First-principles data

GaSe:Zn (50% InSe, [Zn] = 10^17.55 cm⁻³, growth temperature 650 °C, anion share 1) was studied in VASP (PBEsol), where its log10 of the p-type carrier density in 1/cm³ equals 17.30, its log10 of the compensating charge density in cm⁻³ equals 16.84 and its μ − μ_sat equals 0.0127 eV.
Within our DFT code (r2SCAN), SnS, doped with 10^20.2 cm⁻³ Na, grown at 600 °C with anion share 0.7 is found to have a log10 of the p-type carrier density in 1/cm³ of 20.28, an acceptor energy level of 0.00141 eV, a base-10 logarithm of the equilibrium solubility in cm⁻³ of 20.63 and a μ − μ_sat of -0.199 eV.
GaSe:Zn (N_Zn = 10^16.2 cm⁻³, T_growth = 600 °C, anion share = 1) was studied in our DFT code (r2SCAN), where its log10 of the p-type carrier density in 1/cm³ equals 16.02, its acceptor energy level equals 0.149 eV and its μ − μ_sat equals -0.324 eV.
Within VASP (PBEsol with hybrid band edges), 550 °C-annealed GaAs with a GaP content of 20% and beryllium doping of 10^19 cm⁻³ (growth conditions: 900 °C, anion share 0.57, 10^−1 bar hydrogen) is found to have a log10 of the p-type carrier density in 1/cm³ of 18.98, a base-10 logarithm of the equilibrium solubility in cm⁻³ of 20.16 and a μ − μ_sat of -0.498 eV.
GaAs:Mg (35% AlAs, [Mg] = 10^17.55 cm⁻³, growth temperature 900 °C, anion share 0.42) was studied in VASP (PBEsol with hybrid band edges), where its log10 of the p-type carrier density in 1/cm³ equals 17.49, its acceptor energy level equals 0.0334 eV, its log10 of the compensating charge density in cm⁻³ equals 14.01 and its μ − μ_sat equals -0.503 eV.
Within our DFT code (r2SCAN), B-doped Si (10^19.63 cm⁻³) grown at 900 °C is found to have a log10 of the p-type carrier density in 1/cm³ of 19.63 and a μ − μ_sat of 0.00238 eV.
Within HSE06 defect energies in mass action, 4H-SiC, doped with 10^20.35 cm⁻³ Al, grown at 2200 °C with anion share 1 is found to have a log10 of the p-type carrier density in 1/cm³ of 19.46, a base-10 logarithm of the equilibrium solubility in cm⁻³ of 20.30 and a μ − μ_sat of 0.0485 eV.
Ga-doped Si (10^19.25 cm⁻³) grown at 900 °C was studied in our DFT code (r2SCAN), where its log10 of the p-type carrier density in 1/cm³ equals 19.25, its base-10 logarithm of the equilibrium solubility in cm⁻³ equals 20.09 and its μ − μ_sat equals -0.329 eV.